Computed values

When lithium on the palladium site in cubic PdSe2 (1 in 8) is calculated with SevenNet-l3i5 (machine-learned potential), the substitutional energy is -1.29 eV.